Simulation summary

Q: What does r²SCAN give for rhombohedral FrRhF₆ (R3̄)?
A: The formation energy from the elements is -2.07 eV atom⁻¹.

Q: What does r²SCAN give for monoclinic Ca₈Mg₂Pt (C2/m)?
A: The formation energy from the elements is -0.21 eV atom⁻¹.

Task: estimate the r²SCAN result for cubic LiTaOsSn (F4̄3m).
Answer: formation energy from the elements -0.34 eV atom⁻¹

Task: estimate the r2SCAN+rVV10 result for triclinic C₁₅H₁₁IO₂S (P1̄).
Answer: formation energy from the elements -0.05 eV atom⁻¹

Q: What does r²SCAN give for tetragonal La₃ScIn₄ (P4/mmm)?
A: The formation energy from the elements is -0.60 eV atom⁻¹.

Task: estimate the r2SCAN+rVV10 result for monoclinic C₅H₈N₆O (P2₁/c).
Answer: formation energy from the elements -0.22 eV atom⁻¹

Q: What does r²SCAN give for tetragonal Ti₄GaAs (P4/mcc)?
A: The formation energy from the elements is -0.60 eV atom⁻¹.

Task: estimate the r²SCAN result for hexagonal SrPd₃Pt₂ (P6/mmm).
Answer: formation energy from the elements -0.43 eV atom⁻¹

Task: estimate the r²SCAN result for tetragonal Co₂NiCuN (P4/mmm).
Answer: formation energy from the elements 0.05 eV atom⁻¹

Q: What does r²SCAN give for triclinic Pd₁₃Pt₂ (P1̄)?
A: The formation energy from the elements is -0.01 eV atom⁻¹.

Q: What does r²SCAN give for tetragonal La₄Ge₂Bi (I4̄2d)?
A: The formation energy from the elements is -1.01 eV atom⁻¹.

Task: estimate the r2SCAN+U+rVV10 result for tetragonal InCrBr₂F (P4/mmm).
Answer: formation energy from the elements -1.37 eV atom⁻¹

Task: estimate the r2SCAN+U result for Cu3Ni2RhO6 (C2/m).
Answer: formation energy from the elements -0.93 eV atom⁻¹

Task: estimate the r2SCAN+rVV10 result for triclinic C₂₈H₁₈N₆ (P1̄).
Answer: formation energy from the elements 0.10 eV atom⁻¹

Task: estimate the r2SCAN+U result for trigonal MgMoF₆ (P3̄1c).
Answer: formation energy from the elements -3.16 eV atom⁻¹

Task: estimate the r²SCAN result for hexagonal HoCuAl (P6̄2m).
Answer: formation energy from the elements -0.51 eV atom⁻¹